First-principles data

cesium tin antimonide Cs2SnSb2 (space group Ibam, #72) | r2SCAN+rVV10 | density: 4.49 g/cm³ | energy above competing phases: -2 meV/atom | cohesive energy: 2.65 eV/atom